Computed values

amorphous HfO2 with 6.7×10¹⁴ OH/cm², trimethylaluminium adsorbed, 1.19 nm² cell
functional: r2SCAN+rVV10
remark: one patch of a glass that a learned potential made
shortest adsorbate–surface Al–O distance (Al of the adsorbate, O of the surface): 1.88 angstrom
shortest adsorbate–surface C–Hf distance (C of the adsorbate, Hf of the surface): 2.78 angstrom
maximum Al-C bond strain in the molecule on adsorption: 4 %
net Bader charge on the adsorbed molecule: 0.06 e

RhCl3 + SiH4 → Rh(SiH3)Cl2 + HCl (silylation, gas phase)
functional: PBE0-D3(BJ) on a saddle from the learned potential OrbMol-v2
remark: not checked against measurements; DFT didn't confirm this saddle; a ground state's spin is unsure
TS electronic energy relative to the isolated reactants (singlet surface, step 1 of 2): -76.1 kJ mol⁻¹
TS electronic energy relative to the isolated reactants (singlet surface, step 2 of 2): -99.2 kJ mol⁻¹

gas-phase dissociation Se(iPr)2 → Se(iPr) + iPr
functional: ωB97M-V//ωB97X-D3(BJ)
remark: not checked against measurements
bond dissociation energy (BDE) at 0 K: 2.50 eV

a free-standing (001) film of 16 cation layers cut from rutile (P42/mnm) TiO2, bare
functional: r2SCAN+rVV10
remark: not checked against measurements
cation interlayer distance d_1,2, counted from the surface and averaged over the two sides of the slab: 0.835 angstrom
cation interlayer distance d_2,3, counted from the surface and averaged over the two sides of the slab: 2.026 angstrom
cation interlayer distance d_3,4, counted from the surface and averaged over the two sides of the slab: 1.101 angstrom
cation interlayer distance d_4,5, counted from the surface and averaged over the two sides of the slab: 1.806 angstrom
cation interlayer distance d_5,6, counted from the surface and averaged over the two sides of the slab: 1.215 angstrom
cation interlayer distance d_6,7, counted from the surface and averaged over the two sides of the slab: 1.719 angstrom